Calculated properties

Cd5Ge3H (I4/mcm) was studied in DFT-r2SCAN, where its computed band gap Eg equals 0.0 eV.
AlBNP (P-6m2, #187) was studied in PET-MAD-S 1.6+D3(BJ) (machine-learned potential), where its V/N equals 16 Å³ per atom.
OsGe (P213, #198) (-0.8% (111) biaxial strain) was studied in PET-OMAD-S+D3(BJ) (machine-learned potential), where its strain energy Es equals 2.236 meV atom⁻¹ and its direction-averaged in-plane stress σip (positive for tension) equals -3.139 GPa.
Within DFT-r2SCAN, Ge3Si3N8 (Pm, #6) (+1.6% (001) biaxial strain) (remark: doubtful) is found to have a strain energy Es of 7.184 meV atom⁻¹.
Na2NbBiO6 (R3) was studied in HSE06@PBE, where its computed band gap Eg equals 2.9 eV.
RbOH (rubidium hydroxide) (P21/m, #11) (-0.8% (001) biaxial strain) was studied in PET-OMAD-S (machine-learned potential), where its V/N equals 16 Å³ per atom.
Within PET-MAD-S 1.6 (machine-learned potential), In7P4As3 (Cm, #8) (+1.2% (001) biaxial strain) is found to have a V/N of 27 Å³ per atom.
ScInAlN3 (Imm2) was studied in DFT-r2SCAN, where its harmonic mean of the directional hole effective masses equals 0.548 mₑ.
WMoN2 (C2/m, #12) (uniaxial [010] strain of +0.5%) was studied in DFT-PBE (remark: doubtful: the average over energy may be far from the value at the Fermi level itself, and can even change the other way), where its DOS within ~0.4 eV of EF equals 0.459 states/eV per atom.
Within DFT-r2SCAN, rock-salt cobalt(II) oxide (remark: not the ground state) is found to have a volumetric mass density of 6.631 g/cm^3, an average nearest-neighbour interatomic distance of 2.109 angstrom, a cell length a of 4.218 angstrom and an average distance from the Co site to its 6 nearest neighbors of 2.109 angstrom. In experiments on it, the density is 6.45 g/cm³ (fcc) and a = 4.264 Å (NaCl type, 298 K).
Within DFT-PBEsol, V2WMoTe8 (Pmm2) (-0.75% biaxial strain in the (010) plane) (remark: doubtful) is found to have a DOS within ~0.4 eV of EF of 0.540 states/eV per atom.
Within DFT-r2SCAN, HfMo3N4 (P-3m1, #164) is found to have a ΔHf of -0.7 eV per atom.
Y2GaInN4 (R3m, #160) (fixed Y2ScInN4 cell) was studied in LAK, where its electron band mass equals 0.38 mₑ.
SrAl3Ga (Cmmm, #65) was studied in DFT-PBE, where its V/N equals 22 Å³ per atom.
Within MACE-MPA-0 (machine-learned potential), Co2NiCu (I4/mmm, #139) is found to have a lowest ω_opt(Γ) (< 0 if imaginary) of 168.5 1/cm.
Within DFT-PBE, SnSiO4 (Cmmm) (+5.4% shear strain between [100] and [001]) (remark: without LO-TO splitting) is found to have a maximum zone-center phonon frequency (no LO-TO splitting) of 807 1/cm.